Computed values

| compound | space group | theory | result |
|---|---|---|---|
| triclinic Be8Na5RbO11 | #2 | DFT-r2SCAN | rms displacement along one axis at 0 K (Rb) 0.048 Å; rms displacement along one axis at 0 K (Na) 0.071 Å; rms displacement along one axis at 0 K (Be) 0.061 Å; rms displacement along one axis at 0 K (O) 0.058 Å |
| rhombohedral TiCr3Cu2S8 | #166 | DFT-r2SCAN | rms displacement along one axis at 0 K (Cu) 0.046 Å; rms displacement along one axis at 0 K (Cr) 0.043 Å; rms displacement along one axis at 0 K (Ti) 0.052 Å; rms displacement along one axis at 0 K (S) 0.048 Å |
| black sodalite (Al3Na4Si3O12) | - | DFT-r2SCAN | rms displacement along one axis at 0 K (Na) 0.073 Å; rms displacement along one axis at 0 K (Al) 0.045 Å; rms displacement along one axis at 0 K (Si) 0.042 Å; rms displacement along one axis at 0 K (O) 0.060 Å |
| rhombohedral W2ZnLa2Ba2O12 | #148 | DFT-r2SCAN | rms displacement along one axis at 0 K (Ba) 0.038 Å; rms displacement along one axis at 0 K (La) 0.034 Å; rms displacement along one axis at 0 K (Zn) 0.041 Å; rms displacement along one axis at 0 K (W) 0.027 Å; rms displacement along one axis at 0 K (O) 0.060 Å |
| rhombohedral Ni12SrB6 | #166 | DFT-r2SCAN | rms displacement along one axis at 0 K (Sr) 0.040 Å; rms displacement along one axis at 0 K (Ni) 0.038 Å; rms displacement along one axis at 0 K (B) 0.060 Å |
| Zr4ON3 | Cmmm | DFT-r2SCAN | rms displacement along one axis at 0 K (Zr) 0.033 Å; rms displacement along one axis at 0 K (O) 0.057 Å; rms displacement along one axis at 0 K (N) 0.053 Å |
| trigonal ThNaKF6 | #147 | DFT-r2SCAN | rms displacement along one axis at 0 K (K) 0.059 Å; rms displacement along one axis at 0 K (Na) 0.071 Å; rms displacement along one axis at 0 K (Th) 0.029 Å; rms displacement along one axis at 0 K (F) 0.066 Å |
| rhombohedral RhBa4O6 | #167 | DFT-r2SCAN | rms displacement along one axis at 0 K (Ba) 0.037 Å; rms displacement along one axis at 0 K (Rh) 0.032 Å; rms displacement along one axis at 0 K (O) 0.061 Å |
| γ-orthorhombic elemental boron | - | DFT-r2SCAN | rms displacement along one axis at 0 K (B) 0.051 Å |
| tetragonal IrCs2Br4Cl2 | #139 | r2SCAN+rVV10 | rms displacement along one axis at 0 K (Cs) 0.050 Å; rms displacement along one axis at 0 K (Ir) 0.038 Å; rms displacement along one axis at 0 K (Br) 0.052 Å; rms displacement along one axis at 0 K (Cl) 0.062 Å |
| hexagonal BaInBO3F2 | #176 | DFT-r2SCAN | rms displacement along one axis at 0 K (Ba) 0.040 Å; rms displacement along one axis at 0 K (In) 0.037 Å; rms displacement along one axis at 0 K (B) 0.055 Å; rms displacement along one axis at 0 K (O) 0.060 Å; rms displacement along one axis at 0 K (F) 0.071 Å |
| monoclinic TaZr2MnO8 | #12 | r2SCAN+U | rms displacement along one axis at 0 K (Mn) 0.039 Å; rms displacement along one axis at 0 K (Zr) 0.035 Å; rms displacement along one axis at 0 K (Ta) 0.028 Å; rms displacement along one axis at 0 K (O) 0.056 Å |
| triclinic NbMnO3 | #2 | r2SCAN+U | rms displacement along one axis at 0 K (Mn) 0.044 Å; rms displacement along one axis at 0 K (Nb) 0.032 Å; rms displacement along one axis at 0 K (O) 0.055 Å |
| CsZn4As3 | P4/mmm | DFT-r2SCAN | rms displacement along one axis at 0 K (Cs) 0.050 Å; rms displacement along one axis at 0 K (Zn) 0.053 Å; rms displacement along one axis at 0 K (As) 0.046 Å |
| YTeF | P4/nmm | r2SCAN+rVV10 | rms displacement along one axis at 0 K (Y) 0.040 Å; rms displacement along one axis at 0 K (Te) 0.036 Å; rms displacement along one axis at 0 K (F) 0.065 Å |
| monoclinic BaFe2P4O14 | #15 | r2SCAN+U | rms displacement along one axis at 0 K (Ba) 0.044 Å; rms displacement along one axis at 0 K (Fe) 0.040 Å; rms displacement along one axis at 0 K (P) 0.040 Å; rms displacement along one axis at 0 K (O) 0.059 Å |
| rhombohedral In3ScS6 | #146 | DFT-r2SCAN | rms displacement along one axis at 0 K (Sc) 0.049 Å; rms displacement along one axis at 0 K (In) 0.041 Å; rms displacement along one axis at 0 K (S) 0.052 Å |
| tetragonal Zn4O3S | #121 | DFT-r2SCAN | rms displacement along one axis at 0 K (Zn) 0.044 Å; rms displacement along one axis at 0 K (O) 0.055 Å; rms displacement along one axis at 0 K (S) 0.048 Å |
| CaLaCoNbO6 | Pc | r2SCAN+U | rms displacement along one axis at 0 K (Ca) 0.050 Å; rms displacement along one axis at 0 K (La) 0.035 Å; rms displacement along one axis at 0 K (Co) 0.040 Å; rms displacement along one axis at 0 K (Nb) 0.032 Å; rms displacement along one axis at 0 K (O) 0.058 Å |
| tetragonal magnesium thioindate (MgIn2S4) | #121 | r2SCAN+rVV10 | rms displacement along one axis at 0 K (Mg) 0.061 Å; rms displacement along one axis at 0 K (In) 0.042 Å; rms displacement along one axis at 0 K (S) 0.055 Å |
| rambergite (manganous sulfide) | - | DFT-r2SCAN | rms displacement along one axis at 0 K (Mn) 0.053 Å; rms displacement along one axis at 0 K (S) 0.055 Å |
| tetragonal AlPt2Zr2Sb | #122 | DFT-r2SCAN | rms displacement along one axis at 0 K (Zr) 0.033 Å; rms displacement along one axis at 0 K (Pt) 0.029 Å; rms displacement along one axis at 0 K (Al) 0.050 Å; rms displacement along one axis at 0 K (Sb) 0.033 Å |
| hexagonal Cu4Zr3Ge2 | #189 | DFT-r2SCAN | rms displacement along one axis at 0 K (Zr) 0.036 Å; rms displacement along one axis at 0 K (Cu) 0.043 Å; rms displacement along one axis at 0 K (Ge) 0.037 Å |
| YCoC | P42/mmc | DFT-r2SCAN | rms displacement along one axis at 0 K (Y) 0.037 Å; rms displacement along one axis at 0 K (Co) 0.042 Å; rms displacement along one axis at 0 K (C) 0.054 Å |